At the r2SCAN+U linear response level, tetragonal Cs$_{2}$NiPdF$_{6}$ (cesium nickel palladium fluoride) (P4/mmm, No. 123) (transition: Néel) shows a mean-field T_N from linear-response exchange constants of 755 K, a Curie-Weiss temperature from linear response of -495 K, a width of the magnon spectrum calculated by linear response of 281 meV and a spin-wave velocity (linear response) of 49.4 km/s.
At the r2SCAN+U linear response level, tetragonal Rb$_{2}$NiPdF$_{6}$ (rubidium nickel palladium fluoride) (P4/mmm, No. 123) (transition: Néel) shows a mean-field T_N from linear-response exchange constants of 636 K, a Curie-Weiss temperature from linear response of -578 K, a width of the magnon spectrum calculated by linear response of 237 meV and a spin-wave velocity (linear response) of 63.5 km/s.
At the r2SCAN linear response, mean field level, rhombohedral TlCoBr$_{3}$ (thallium cobalt bromide) (R$\bar{3}$c, No. 167) (transition: Néel) shows a mean-field T_N from linear-response exchange constants of 396 K.
According to r2SCAN linear response, mean field, triclinic Cr$_{3}$VS$_{4}$ (chromium vanadium sulfide) (P$\bar{1}$, No. 2) has a mean-field T_N from linear-response exchange constants of 722 K.
According to r2SCAN linear response, mean field, RbFeZnAs2 (I-4m2) has a mean-field T_N from linear-response exchange constants of 1256 K.
At the r2SCAN linear response level, orthorhombic CsCoO$_{2}$ (cesium cobalt oxide) (Pna2$_{1}$, No. 33) (transition: Néel) shows a mean-field T_N from linear-response exchange constants of 934 K, a Curie-Weiss temperature from linear response of -808 K, a width of the magnon spectrum calculated by linear response of 142 meV and a spin-wave velocity (linear response) of 45.9 km/s.
At the r2SCAN linear response, mean field level, Sr2NiO2Br2 (I4/mmm) shows a mean-field T_N from linear-response exchange constants of 385 K.
According to r2SCAN linear response, mean field, orthorhombic HgAl$_{2}$CrF$_{8}$ (mercury aluminum chromium fluoride) (Cmmm, No. 65) (transition: Néel) has a mean-field T_N from linear-response exchange constants of 381 K.
At the r2SCAN linear response, mean field level, tetragonal Cs$_{4}$Li$_{2}$RuP$_{4}$ (cesium lithium ruthenium phosphide) (P$\bar{4}$2m, No. 111) shows a mean-field T_N from linear-response exchange constants of 187 K.
At the r2SCAN linear response, mean field level, tetragonal Rb$_{3}$MgPd$_{2}$F$_{9}$ (rubidium magnesium palladium fluoride) (P4/mmm, No. 123) shows a mean-field T_N from linear-response exchange constants of 990 K.
At the PBE+U linear response, mean field level, perovskite rubidium cobalt fluoride (transition: Néel) shows a mean-field T_N from linear-response exchange constants of 157 K.
At the r2SCAN linear response, mean field level, orthorhombic Sr$_{2}$MnP$_{2}$ (strontium manganese phosphide) (Cmc2$_{1}$, No. 36) shows a mean-field T_N from linear-response exchange constants of 307 K.
At the r2SCAN linear response, mean field level, chalcopyrite AgFeSe$_{2}$ (I$\bar{4}$2d, No. 122) shows a mean-field T_N from linear-response exchange constants of 1165 K.
According to r2SCAN linear response, mean field, Sr2TcO4 (I4/mmm) has a mean-field T_N from linear-response exchange constants of 1060 K.
According to r2SCAN linear response, mean field, orthorhombic Sr$_{3}$Fe$_{2}$O$_{5}$ (strontium iron oxide) (Cmmm, No. 65) has a mean-field T_N from linear-response exchange constants of 497 K.
At the r2SCAN linear response, mean field level, trigonal K$_{2}$Fe$_{4}$O$_{7}$ (potassium iron oxide) (P$\bar{3}$1m, No. 162) shows a mean-field T_N from linear-response exchange constants of 1304 K.
According to r2SCAN linear response, mean field, tetragonal Sr$_{2}$Cu$_{2}$CoO$_{2}$Se$_{2}$ (I4/mmm, No. 139) has a mean-field T_N from linear-response exchange constants of 283 K.
At the PBE+U linear response, mean field level, Mg3NiO4 (Pm-3m) (transition: Néel) shows a mean-field T_N from linear-response exchange constants of 468 K.
At the r2SCAN linear response, mean field level, KCuMnS2 (I-4m2) shows a mean-field T_N from linear-response exchange constants of 588 K.
At the r2SCAN linear response, mean field level, trigonal BaFe$_{4}$O$_{7}$ (barium iron oxide) (P312, No. 149) shows a mean-field T_N from linear-response exchange constants of 1362 K.
At the PBE+U linear response, mean field level, triclinic Fe$_{3}$TiO$_{6}$ (iron titanium oxide) (P$\bar{1}$, No. 2) (transition: Néel) shows a mean-field T_N from linear-response exchange constants of 541 K.
According to r2SCAN linear response, mean field, tetragonal CaCoN (calcium cobalt nitride) (P4$_{2}$/mmc, No. 131) has a mean-field T_N from linear-response exchange constants of 1307 K.
At the r2SCAN linear response, mean field level, η-manganese(II) nitride (I4/mmm, No. 139) (transition: Néel) shows a mean-field T_N from linear-response exchange constants of 1480 K.
According to PBE linear response, mean field, tetragonal MnNiAs (manganese nickel arsenide) (P4/nmm, No. 129) (transition: Néel) has a mean-field T_N from linear-response exchange constants of 828 K.